{"formula": "amorphous Si3N4 with 4.3 NH2 and 4.3 NH per nm²", "case": "reaction [C4H10O3Si]H* + Hf(NMe2)4 → [C4H10O3Si]Hf(NMe2)3* + HNMe2 (Hf(NMe2)4 = tetrakis(dimethylamido)hafnium) at a full inhibitor layer of butyltrihydroxysilane (bound by Si(nBu)(OH)3 + NH2* → SiC4H11O3* + NH3; 3.4 per nm²), less one molecule per cell,, 1.16 nm² cell, gas at 10 Pa", "xc": "transition-state theory on optB88-vdW//r2SCAN+rVV10", "remark": "not checked against measurements; an unconfirmed saddle; its edge-sharing tetrahedra may be unusually reactive; one patch of a glass that a learned potential made; the reference layer relaxed to a lower form; the slab has a lower form; with estimated vibrations", "Arrhenius activation energy of the reaction from the adsorbed state at 250 °C [eV]": 0.14, "base-10 logarithm of the unimolecular rate constant from the adsorbed state in s⁻¹ at 250 °C": 8.1, "log10 of the backward rate constant (s⁻¹) at 250 °C": 7.8, "log10 of the probability of reaction per gas-surface collision at 250 °C": 0.0}
{"formula": "the gas-phase dissociative ionization e⁻ + HNEt2 → CH3CH2NHCH2CH2 + H⁺ + 2 e⁻", "case": "parent molecule: diethylamine", "xc": "CCSD(T)//ωB97X-D3(BJ)", "minimum energy thermochemically required for the reaction at 0 K [eV]": 17.91}
{"formula": "gas-phase dissociative electron attachment e⁻ + AlEtCl2 → AlEtCl⁻ + Cl", "xc": "B2GP-PLYP-D3(BJ)//ωB97X-D3(BJ)", "remark": "not checked against measurements", "minimum energy thermochemically required for the reaction at 0 K [eV]": 3.58}
{"formula": "polar orthorhombic (Pca21) HfO2 with Al on 6.25% of the cation sites and V on 6.25% of the cation sites", "case": "stress-free, one quasi-random Hf28Al2V2O64 cell, single domain, axis 1 the long one and 3 along the polarization as counted from fluorite", "xc": "r2SCAN+rVV10", "remark": "not checked against measurements; uncertain, as one strain is very soft", "d33 [pm/V]": -3.0, "d31 [pm/V]": -9.5, "d32 [pm/V]": -0.3, "d15 [pm/V]": -13.8, "d24 [pm/V]": 9.3}
{"formula": "reaction Ru(tmm)* → Ru* + tmm* on Ru(10-11)", "case": "tmm: trimethylenemethane", "xc": "harmonic transition-state theory on r2SCAN+rVV10//rev-vdW-DF2", "remark": "the same calculation in rev-vdW-DF2 missed its lab check on barriers; an earlier saddle may be higher", "200 °C forward rate constant, log10(k/s⁻¹)": 9.0, "300 °C forward rate constant, log10(k/s⁻¹)": 9.6, "400 °C forward rate constant, log10(k/s⁻¹)": 10.1, "log10 of the reverse rate constant in s⁻¹ at 300 °C, per site at unit coverages": 9.3}
{"formula": "free pair of neutral carbon and osmium atoms", "case": "lowest state identified, atoms colliding head-on, vs. initial relative kinetic energy", "xc": "scalar-relativistic LDA", "remark": "not checked against measurements; lacks spin-orbit coupling, which matters here", "distance of closest approach r0 at E = 1 eV [Å]": 1.245, "distance of closest approach r0 at E = 3 eV [Å]": 1.218, "distance of closest approach r0 at E = 10 eV [Å]": 1.143, "distance of closest approach r0 at E = 30 eV [Å]": 1.017, "distance of closest approach r0 at E = 100 eV [Å]": 0.830}
{"formula": "InGaZnO4 (amorphous, low density, 5.53 g/cm³)", "case": "O atom (bonded to 2 Ga and 1 Zn; 2.81 Å from the defect) at interstitial H (charge -1; as a hydroxyl; nearest metals Ga at 2.3 Å, Zn at 2.4 Å, Zn at 2.7 Å, Ga at 2.8 Å and In at 2.9 Å)", "xc": "r²SCAN", "remark": "not checked against measurements; a learned potential made the glass; metals trap two of the electrons, and in HSE06 such forms are almost never as stable as charge +1; without the cell's charged background, about 0.2 eV higher per unit of positive charge; with the core hole its sign may differ", "initial-state ΔBE(O 1s) vs. the O mean in the defect-free film [eV]": 0.32, "initial-state oxygen 1s core-electron binding energy minus that of the same atom without the defect [eV]": 0.00}
{"formula": "the gas-phase reaction Al(iBu)3 + H2O → Al(iBu)2(OH) + isobutane", "xc": "PBE0-D3(BJ)", "remark": "not checked against measurements", "reaction enthalpy change, ΔH_rxn (298 K) [kJ/mol]": -138.0, "entropy of reaction, ΔS_rxn (T = 298 K, P = 1 bar) [J/(mol K)]": 30}
{"formula": "interstitial Ru in amorphous Ru72B28", "case": "largest interstitial voids as initial sites, relaxed, arithmetic mean over sites", "xc": "PBEsol on r2SCAN geometries", "remark": "not checked against measurements; a learned potential made the glass", "heat of solution relative to bulk Ru [eV]": 0.78}
{"formula": "TiSi2", "sg": "Fddd", "case": "anti-site disordering, long-range order parameter S = 0.74, with 1 fully ordered and 0 fully disordered", "xc": "PBEsol", "crystallographic density Dx [g/cm³]": 4.06, "(V − V_perfect)/V_perfect at equal number of lattice sites (uncertainty ≥ 0.5 pp) [%]": 2.9}
{"formula": "the gas-phase reaction Mo(MeCp)(CO)2(NO) + NH3 → Mo(NH2)(CO)2(NO) + MeCpH", "xc": "r2SCAN-D4//PBE0-D3(BJ)", "remark": "not checked against measurements; the saddle lies below the separated products; the barrier from the reactants' complex may be much higher", "single-step enthalpy barrier at 298 K from separated reactants [kJ/mol]": 129.3}
{"formula": "Si–Si bond cleavage in the silicon cluster model SiH3-SiH3 by H2F3⁻ in aqueous solution", "case": "3 additional explicit water molecules, 1 M etchant, associative mechanism", "xc": "ωB97M-V/SMD//B3LYP-D4", "remark": "this method missed its lab check", "activation free energy at 25 °C (largest rise from the reactants or any earlier minimum) [kJ/mol]": 89.8, "log10(k_Eyring/s⁻¹) per bond at 25 °C with 1 mol/L etchant": -2.9, "common logarithm of the per-bond second-order rate constant k2 in L mol⁻¹ s⁻¹ (Eyring theory, 25 °C, infinite dilution)": -2.9}
{"formula": "OH-covered bixbyite Y2O3(111), bridging OH site density 3.1 per nm²", "case": "reaction OH* + aniline → NHPh* + H2O (surface group's replacement), lateral cell area of 1.94 nm²", "xc": "r2SCAN+rVV10", "remark": "the product isn't quite the equation's", "Y–N distance for the bond formed in the reaction, in the product [Å]": 2.37}
{"formula": "gaseous WF5(NEtMe)", "case": "name: (ethylmethylamido)pentafluorotungsten", "xc": "binary-encounter-Bethe (BEB) theory on Hartree-Fock orbitals with an ωB97M-V threshold", "remark": "not checked against measurements; Hartree-Fock's electronic state may differ from DFT's", "electron-impact ionization rate constant (Maxwellian EEDF, Te = 2 eV) [m³/s]": 1.2e-16, "electron-impact ionization rate constant (Maxwellian EEDF, Te = 3 eV) [m³/s]": 1.2e-15, "electron-impact ionization rate constant (Maxwellian EEDF, Te = 5 eV) [m³/s]": 1e-14, "electron-impact ionization rate constant (Maxwellian EEDF, Te = 10 eV) [m³/s]": 7.6e-14}
{"formula": "gas-phase dissociative ionization e⁻ + YCl2(OEt) → YCl2⁺ + OEt + 2 e⁻", "xc": "CCSD(T)//ωB97X-D3(BJ)", "remark": "not checked against measurements; a structure keeps a stray imaginary mode", "minimum energy thermochemically required for the reaction at 0 K [eV]": 11.80}
{"formula": "polar dissociation SF4Cl + e⁻ → F⁻ + SF3Cl⁺ (weakly associated fragments) + e⁻ in the gas phase", "xc": "r2SCAN-D4//ωB97X-D3(BJ)", "remark": "not checked against measurements", "minimum energy thermochemically required for the reaction at 0 K [eV]": 9.40}
{"formula": "Sn(NMe2)4 adsorbed on Ge(100)-(2×1), with one Cl on each dimer atom", "case": "not dissociated, surface concentration 0.78E14 cm-2", "xc": "r2SCAN+rVV10", "remark": "the gap nearly closes, so it's sensitive to the cell and method; at best metastable, as a reacted form is lower in r2SCAN+rVV10", "energy cost of deforming the surface to its adsorbed geometry [eV]": 0.01, "adsorbate deformation energy [eV]": 0.02, "adsorbate-surface interaction energy relative to the deformed fragments [eV]": -0.63, "Ec^nl contribution to E_ads [eV]": -0.42}
{"formula": "amorphous indium zinc oxide with an atomic In:Zn ratio of 1:3", "case": "O atom (bonded to 2 In and 2 Zn; 3.80 Å from the defect) at an O vacancy holding two H (charge +2; as one H on metal and a hydroxyl; the missing O was bonded to 1 In and 3 Zn; nearest metals Zn at 2.0 Å, Zn at 2.3 Å, Zn at 2.4 Å, In at 2.4 Å and Zn at 3.2 Å)", "xc": "LAK on r2SCAN geometries", "remark": "such values missed their lab check; a learned potential made the glass", "¹⁷O C_Q [MHz]": -2.09}
{"formula": "gas-phase ion-pair formation e⁻ + MoMeCl4 → MoCl4⁻ + CH3⁺ + e⁻", "xc": "CCSD(T)//ωB97X-D3(BJ)", "remark": "not checked against measurements; some of this molecule's thresholds have a large triples correction", "minimum energy thermochemically required for the reaction at 0 K [eV]": 8.02}
{"formula": "Rh", "sg": "Fm-3m", "case": "free-standing (111) slab, 0.66 nm thick,, 3 atomic planes, ordered array of 8 N adatoms per nm² on the upper surface", "xc": "r²SCAN", "remark": "magnetic here, unlike the bulk, perhaps spuriously; functionals differ widely on its moments; the adsorbed layer is unstable against desorbing as molecules", "highest atom-resolved magnetic moment [Bohr magnetons]": 0.22, "lowest site magnetic moment (largest moment taken as positive) [Bohr magnetons]": -0.02, "net total of the atom-resolved magnetic moments (7-atom cell) [Bohr magnetons]": 0.59}
{"formula": "an isolated pair of neutral P and Tl atoms", "case": "lowest electronic state found, relative to the separate atoms", "xc": "scalar-relativistic CCSD(T)", "remark": "not checked against measurements; lacks spin-orbit coupling, which matters here", "E_int at R = 1 Å [eV]": 140.7, "E_int at R = 1.1 Å [eV]": 89.81, "E_int at R = 1.2 Å [eV]": 58.21, "E_int at R = 1.3 Å [eV]": 37.96, "E_int at R = 1.4 Å [eV]": 24.63, "E_int at R = 1.5 Å [eV]": 15.72}
{"formula": "4H-SiC", "case": "As_Si center, 4H polytype, charge +1, on the Si site with 4 C at 1.88 to 1.89 Å, atom: C with 3 Si at 1.90 to 1.91 Å and 1 As at 1.92 Å, 1.9 Å from the defect", "xc": "PBEsol ΔSCF on r2SCAN geometries", "remark": "such values missed their lab check", "C 1s XPS chemical shift vs. the equivalent site in the defect-free crystal [eV]": 1.05, "C 1s binding energy minus its site-averaged value in the defect-free lattice [eV]": 1.03}
{"formula": "gaseous InBr2I", "case": "name: dibromoiodoindium", "xc": "binary-encounter-Bethe (BEB) theory on Hartree-Fock orbitals with an ωB97M-V threshold", "remark": "not checked against measurements", "electron-impact ionization rate constant (Maxwellian EEDF, Te = 2 eV) [m³/s]": 5.2e-16, "electron-impact ionization rate constant (Maxwellian EEDF, Te = 3 eV) [m³/s]": 4.4e-15, "electron-impact ionization rate constant (Maxwellian EEDF, Te = 5 eV) [m³/s]": 2.8e-14, "electron-impact ionization rate constant (Maxwellian EEDF, Te = 10 eV) [m³/s]": 1.3e-13}
{"formula": "F atom loss from gaseous SnOF2 to form SnOF", "xc": "PBE0-D3(BJ)//ωB97X-D3(BJ)", "remark": "not checked against measurements", "bond dissociation energy (BDE) at 0 K [eV]": 3.52}